DFT results

[r2SCAN meta-GGA] Pd5AlTe (#123): formation enthalpy = -0.51 eV atom⁻¹
[r2SCAN meta-GGA] LuCu6O8I (#225): volume-normalized absorption cross section of a small nanosphere in water (400–700 nm) = 19 μm²/μm³, volume-normalized absorption cross section of a small nanosphere in water (700–1350 nm) = 7.5 μm²/μm³
[r2SCAN meta-GGA] LiCdInO3 (P21/m): energy separation between the two highest valence bands = 0.00 eV
[r2SCAN+rVV10] La4GaTeS2 (#10): Bader volume averaged over La sites = 24.0 Å^3, Bader volume averaged over Ga sites = 36.0 Å^3, Bader volume averaged over Te sites = 39.7 Å^3, Bader volume averaged over S sites = 29.5 Å^3
[r2SCAN+U] MnSb4O12 (#1): ⟨q_Bader⟩(Mn) = 1.99 e, ⟨q_Bader⟩(Sb) = 3.12 e, ⟨q_Bader⟩(O) = -1.21 e
[r2SCAN meta-GGA] Ba6AuZn5 (Cmmm): DOS at EF = 0.81 per eV per atom
[r2SCAN meta-GGA] Sr2ZnIn4Ga3 (P-4m2): crystal density = 6.13 g/cc
[HSE06 hybrid DFT] Tl2TbTmS4 (P2/m) (remark: 4f levels left out): calculated smallest direct gap = 2.36 eV, calculated band gap with SOC = 1.78 eV, calculated SOC-corrected minimum direct gap = 2.31 eV
[r2SCAN meta-GGA] Ca2Ir4GeAs3 (P-4m2) (remark: metallic, and in good metals electrons carry most of the heat): Pugh ratio (K/G) = 2.92, longitudinal speed of sound = 4.56 km s⁻¹, speed of sound (transverse waves) = 2.21 km s⁻¹, mean sound velocity vm = 2.48 km s⁻¹, ΘD = 283 K, minimum lattice thermal conductivity κ_min = 0.73 W/mK
[r2SCAN meta-GGA] Ni2TaIn (P4/mmm): imaginary part of the interband dielectric function at 3 eV = 20, imaginary part of the interband dielectric function at 5 eV = 12
[r2SCAN meta-GGA] Sc3Rh2Ag (#123): imaginary part of the interband dielectric function at 3 eV = 7.4, imaginary part of the interband dielectric function at 5 eV = 9.9
[r2SCAN meta-GGA] Zr5SbAs2 (#140): shear modulus μ = 79.7 GPa, E = 199 GPa, lateral contraction ratio ν = 0.25, crystal density = 7.40 g/cc, bulk modulus −V(∂P/∂V) = 132 GPa, elastic anisotropy (universal index) = 0.02